DFT results

crystal  symmetry  system  theory  remark  result
orthorhombic beryllium silicon nitride  -  electrons  HSE06 + SOC  -  900 K Seebeck coefficient when doped to 1e+18 carriers per cubic centimeter -613 μV K⁻¹; 900 K Seebeck coefficient when doped to 1e+19 carriers per cubic centimeter -416 μV K⁻¹; 900 K Seebeck coefficient when doped to 1e+20 carriers per cubic centimeter -229 μV K⁻¹; 900 K Seebeck coefficient when doped to 1e+21 carriers per cubic centimeter -115 μV K⁻¹
Cu3ScS3  R-3  electrons  r²SCAN + SOC  The undoped crystal's own electrons and holes change the coefficient by 10 μV/K or more up to 10¹⁸ per cm³ at 900 K, and the second set's often at heavier doping and lower temperature too. Those values hang on the gap, and on giving electrons and holes the same relaxation time. r2SCAN usually makes a gap too narrow. HSE06 gives these bands a gap of 1.95 eV  900 K Seebeck coefficient when doped to 1e+18 carriers per cubic centimeter -573 μV K⁻¹; 900 K Seebeck coefficient when doped to 1e+19 carriers per cubic centimeter -569 μV K⁻¹; 900 K Seebeck coefficient when doped to 1e+20 carriers per cubic centimeter -374 μV K⁻¹; 900 K Seebeck coefficient when doped to 1e+21 carriers per cubic centimeter -183 μV K⁻¹
Cs3NbSe4  Pnma  -  r²SCAN+rVV10  without LO-TO splitting  top zone-centre optical mode 334 1/cm
Dy3WO6(BO3)  P6_3  -  DFT-r2SCAN  -  F_vib(50 K) 76 meV per atom; F_vib(100 K) 75 meV per atom; F_vib(200 K) 65 meV per atom; F_vib(298 K) 49 meV per atom; F_vib(600 K) -36 meV per atom; F_vib(1000 K) -203 meV per atom
Cu2InCrO4  P-3m1  T = 300 K  r²SCAN+U  -  lattice thermal conductivity 32 W m-1 K-1; kL (no isotope scattering) 33 W m-1 K-1; lattice thermal conductivity at a grain size of 100 nm 14 W m-1 K-1; phonon thermal diffusivity Dph 12 mm²/s; CV per unit volume 2.62 MJ/(m³ K); heat-capacity-weighted anharmonic linewidth (% of frequency) 0.98
iron monoaluminide  P4/mmm  -  DFT-r2SCAN  -  per cent change in a-axis length for a unit-cell volume change of 1 per cent 0.45; linear strain along c (%) per 1% increase in volume 0.10
Ba3ZrRu2O9  P6_3/mmc  -  DFT-r2SCAN  -  nearest-neighbour bond length d(Ru–O) 2.00 Å; nearest-neighbour bond length d(Zr–O) 2.09 Å; nearest-neighbour bond length d(Ba–O) 2.87 Å
Cs3Ba4(CO3)3F5  P63mc  -  DFT-r2SCAN  has imaginary modes  high-frequency dielectric constant 2.54; vibrational part of the static dielectric constant 8.00; refr. index 1.59; double refraction 0.021; sub-bandgap reflectance 0.052; electronic polarisability 35.4 Å³ per formula unit